Calculated properties

Within rev-vdW-DF2, Co(CH₂CHCH₂)* dissociation to Co(CH₂CHCH)* + H* on the CoSi₂(110) surface exposing both Co and Si (remark: the surface itself rearranges) is found to have a transition-state C–H bond length for the bond being broken of 1.86 Å, a ν‡ (magnitude of the imaginary frequency, fixed slab) of 560 cm^-1, a net QTAIM charge on the adsorbate in the transition state of -1.01 e and a zero-point energy correction to the forward activation energy of -0.16 eV. Within rev-vdW-DF2, the reaction HCOOH* → COOH* + H* on Rh(211) precovered with 1.7 (EtCp) per nm² (1.78 nm² cell) is found to have a transition-state C–H bond length for the bond being broken of 1.33 Å, a ν‡ (magnitude of the imaginary frequency, fixed slab) of 225 cm^-1, a net QTAIM charge on the adsorbate in the transition state of -0.34 e and a zero-point energy correction to the forward activation energy of -0.10 eV. Cu(acac)2* → Cu(CH₃C(O)CHC(CH₂)O)(acac)* + H* on θ-CuAl₂(001)-Al/CH₃CH(CH₂)CH₃ (1.6 CH₃CH(CH₂)CH₃ per nm²) (1.83 nm² cell, acac: acetylacetonate) was studied in rev-vdW-DF2 (remark: the surface itself rearranges; counts from the reactant's rearranged layer), where its transition-state C–H bond length for the bond being broken equals 1.71 Å, its ν‡ (magnitude of the imaginary frequency, fixed slab) equals 882 cm^-1, its net QTAIM charge on the adsorbate in the transition state equals -4.37 e and its zero-point energy correction to the forward activation energy equals -0.18 eV. the reaction Pt(CH3)2(cod)* → Pt(cyclo[CH2CH2CHCHCH2CHCHCH])(CH3)2* + H* on Pt(111) (cod: 1,5-cyclooctadiene) was studied in rev-vdW-DF2 (remark: it probably has a faster way to split), where its transition-state C–H bond length for the bond being broken equals 2.58 Å, its ν‡ (magnitude of the imaginary frequency, fixed slab) equals 221 cm^-1, its net QTAIM charge on the adsorbate in the transition state equals 0.44 e and its zero-point energy correction to the forward activation energy equals -0.14 eV. Within rev-vdW-DF2, the reaction Mo((CH3)3CN)2(N(CH3)2)2* → Mo(CH3C(CH2)(CH3)N)((CH3)3CN)(N(CH3)2)2* + H* on Si-terminated Mo5Si3(110) (remark: the barrier may be too low, as DFT didn't follow the whole path) is found to have a transition-state C–H bond length for the bond being broken of 1.58 Å, a ν‡ (magnitude of the imaginary frequency, fixed slab) of 732 cm^-1, a net QTAIM charge on the adsorbate in the transition state of -0.90 e and a zero-point energy correction to the forward activation energy of -0.17 eV. Ir(Me-amd)(CO)₂(ads) → Ir(CH₃NC(CH₃)NCH₂)(CO)₂(ads) + H(ads) on the Ir(111) surface precovered with 7.4 O atoms per nm² (1.61 nm² cell, Me-amd: N,N'-dimethylacetamidinate) was studied in rev-vdW-DF2, where its transition-state C–H bond length for the bond being broken equals 2.11 Å, its ν‡ (magnitude of the imaginary frequency, fixed slab) equals 69 cm^-1, its net QTAIM charge on the adsorbate in the transition state equals 0.35 e and its zero-point energy correction to the forward activation energy equals -0.19 eV. the reaction Zr(MeCp)2* → Zr(cyclo[C(CH3)CHCCHCH])(MeCp)* + H* on Al-terminated D023-ZrAl3(110) was studied in rev-vdW-DF2 (remark: the barrier may be too low, as DFT didn't follow the whole path), where its transition-state C–H bond length for the bond being broken equals 1.42 Å, its ν‡ (magnitude of the imaginary frequency, fixed slab) equals 984 cm^-1, its net QTAIM charge on the adsorbate in the transition state equals -0.57 e and its zero-point energy correction to the forward activation energy equals -0.15 eV. the reaction CH3CH2OH* → CH2CH2OH* + H* on Mo(110) precovered with 2.3 (Cp) per nm² (1.75 nm² cell) was studied in rev-vdW-DF2, where its transition-state C–H bond length for the bond being broken equals 1.47 Å, its ν‡ (magnitude of the imaginary frequency, fixed slab) equals 1067 cm^-1, its net QTAIM charge on the adsorbate in the transition state equals -0.45 e and its zero-point energy correction to the forward activation energy equals -0.16 eV.